DFT results

formula; space group; case; method; remark; result
α-cristobalite SiO2(101) with 4.9 single silanols per nm²; -; "band of the Si-O stretch of OH bonded to Si (mixed with the bend of OH bonded to Si; motion of the slab's own bonds; 6 modes per cell) at the reacting site before the step O-H* + SiMe3(NMe2) → O-SiMe3* + HNMe2, 1.6 nm² cell"; rev-vdW-DF2; not checked against measurements; IR intensity per cell with the field normal to the surface 410 km/mol
bulk ScF3; Pm-3m; etch reaction ScF3(s) + CF3COOH(g) → ScF2(CF3COO)(g) + HF(g); RPBE//r2SCAN+rVV10; only r2SCAN+rVV10 has a lab check's verdict; ΔE_rxn per atom removed (overall reaction) 2.29 eV
a Si dangling bond (backed by two Si and one O) near the interface of SiO2 on Si(001); -; 1.2 Å into the Si from interface 1, total charge 0, reaction: Si-H + NH3 → Si-NH2 + H2; hybrid DFT (HSE06); "one path at one site in one model; not checked against measurements"; "E(initial) w.r.t. isolated passivated site (q = 0) + gas-phase NH₃ -0.02 eV; energy of the transition state with respect to a lone neutral passivated site and a free NH₃ molecule 0.82 eV; product-state energy referenced to the isolated neutral passivated defect and gaseous NH₃ -0.08 eV"
wurtzite gallium nitride; P6₃mc; nearest-neighbor As_{N}–As_{N} pair, charge +1, spin 1/2, about Cs symmetry, nucleus: Ga with 3 N at 1.92 to 1.93 Å and 1 As at 2.29 Å, 2.29 Å from the atom with the most spin, mean of 2 alike; DD-PBE0 on HSE06 geometries; -; "CQ(⁶⁹Ga) 18.6 MHz; Voronoi spin population of the atom 0.001 electrons"
diamond cubic silicon; -; nearest-neighbor Sb_{Si}–Siᵢ pair, net spin moment: 0 μB for charge +3, 1 μB for charge +2, metastable defect configuration for charge +2; HISS; "the pair isn't bound at some charges; the carrier changes its orbital on the way; such barriers missed their lab check, and real ones can be far lower"; "electron capture barrier from Marcus theory (initial charge state +3) 0.37 eV; classical activation energy for hole capture at charge +2, from the CC diagram 0.00 eV; Marcus barrier for hole capture in charge state +2 0.01 eV"
rock-salt magnesium oxide; -; nearest-neighbor N_{O}–Na_{Mg} pair, charge -1, spin 1/2, about C4v symmetry, nucleus: O with 6 Mg at 2.08 to 2.13 Å, 3.01 Å from the atom with the most spin, mean of 4 alike; hybrid DFT (HSE06); -; "¹⁷O principal hyperfine coupling constant (smallest in magnitude) 1.42 MHz; ¹⁷O A-tensor eigenvalue of intermediate magnitude 1.85 MHz; ¹⁷O principal hyperfine coupling constant (largest in magnitude) 1.94 MHz; core-polarisation term of the isotropic ¹⁷O HFCC -0.13 MHz"
zinc-blende BP; F-43m; Mo on B's site, neutral, 1 unpaired electron, 1e20 defects/cm³; r2SCAN + T-matrix and Boltzmann transport; "this method missed its lab check; leaves out scattering by the defect's spin or reorientation; rough, as its electronic state depends on the k-points"; "average rate of phonon scattering by defects at 1.5 THz 0.51 ns⁻¹; average rate of phonon scattering by defects at 2 THz 2.1 ns⁻¹; average rate of phonon scattering by defects at 3 THz 54 ns⁻¹; average rate of phonon scattering by defects at 4 THz 380 ns⁻¹; average rate of phonon scattering by defects at 6 THz 91 ns⁻¹; average rate of phonon scattering by defects at 8 THz 160 ns⁻¹"
hafnon (hafnium silicate); -; nearest-neighbor Al_{Si}–Ti_{Hf} pair, charge +1, spin 1, about C1 symmetry, nucleus: O with 1 Al at 1.80 Å and 2 Hf at 2.20 to 2.36 Å, with the most spin; r2SCAN on HSE06 geometries; in a test radical the isotropic part was over 25% off the all-electron value; "¹⁷O hyperfine coupling (Axx + Ayy + Azz)/3 -40.7 MHz; ¹⁷O anisotropic hfi parameter (A∥ − a)/2 -51.6 MHz"
polar Pca2_1 ZrO₂(001) slab between the (110) faces of two molybdenum electrodes shorted together; -; 8 cation planes thick, bcc Mo strained to fit the film, abrupt single-domain model, polarization counted from cubic fluorite, with 1/2 N added for each outermost cation at its top interface, at the bottom electrode; RPBE on r2SCAN+rVV10 geometries; "the same calculation in r2SCAN+rVV10 missed its lab check; includes any change in the interface's bonding"; change in the interfacial barrier EC − EF on ferroelectric switching (P away from minus toward the electrode) -0.08 eV
zinc-blende gallium phosphide; F-43m; nearest-neighbor N_{P}–Hᵢ pair, charge 0, spin 1/2, about C3v symmetry, nucleus: P with 4 Ga at 2.33 to 2.36 Å, 2.33 Å from the atom with the most spin, mean of 3 alike; r2SCAN on HSE06 geometries; the isotropic part lacks core polarization; "³¹P isotropic hyperfine interaction a_iso 66.7 MHz; ³¹P anisotropic hyperfine coupling constant b (A∥ = a + 2b) 12.5 MHz"
six-coordinate site of α-AlF₃(01-12); -; reaction Al(NH3)* + NH3(g) → Al(NH3)2* at a top Al atom (originally bonded to 6 F), 1.92 nm² supercell; RPBE//r2SCAN+rVV10; "not checked against measurements; a state may be metastable"; energy of reaction for ligand uptake -0.09 eV
IrO2; P42/mnm; Na on Ir's site; DFT (r2SCAN); not checked against measurements; Na impurity formation energy, referenced to bulk Na and bulk Ir 0.18 eV
Si₂H₆* dissociation to SiH₃SiH₂* and H* on CH₃-precovered (10.3 nm⁻²), Si-terminated C54-TiSi₂(111); -; supercell area of 1.36 nm²; harmonic transition-state theory on rev-vdW-DF2; "this method missed its lab check on clean surfaces' barriers; the surface itself rearranges; the layer rearranges into a lower form than its reference; an adsorbed state may be short-lived; the layer has a lower arrangement that the search missed; counts from the reactant's rearranged layer; may include a further rebuilding of the surface; the barrier may be too low, as DFT didn't follow the whole path"; "log₁₀ of the forward rate constant kf (s⁻¹) at 200 °C -12.5; log₁₀ of the forward rate constant kf (s⁻¹) at 300 °C -8.2; log₁₀ of the forward rate constant kf (s⁻¹) at 400 °C -5.3"
bare monoclinic HfO2(001); -; Si atom (bonded to 3 C and Cl) of intact adsorbed SiMe3Cl, coverage 0.95 per nm²; PBEsol ΔSCF on r2SCAN+rVV10 geometries; "not checked against measurements; the surface is metastable, as it has a lower form; at best metastable, as a reacted form is lower; a bond of the surface opens"; Si 2p3/2 binding energy minus that of Si bonded to 3 C and one Cl in Si(CH3)3Cl gas 0.52 eV
titanium monosilicide (TiSi); Pnma; Gaᵢ; RPBE on r2SCAN geometries; "not checked against measurements; it pushes an atom of Si off its site"; heat of solution of Ga from bulk gallium 3.96 eV
SiH₂Cl₂* → SiH₂Cl* + Cl* on NiSi₂(111), Si-terminated, 7.8 CO nm⁻² precoverage; -; supercell area of 1.15 nm²; harmonic transition-state theory on rev-vdW-DF2; "this method missed its lab check on clean surfaces' barriers; the surface itself rearranges; the layer rearranges into a lower form than its reference; an adsorbed state may be short-lived; the layer has a lower arrangement that the search missed; counts from the reactant's rearranged layer; the top may be too high, as its layer is in a higher form than the reactant's; the layer is metastable"; "log₁₀ of the forward rate constant kf (s⁻¹) at 200 °C 4.1; log₁₀ of the forward rate constant kf (s⁻¹) at 300 °C 5.5; log₁₀ of the forward rate constant kf (s⁻¹) at 400 °C 6.4"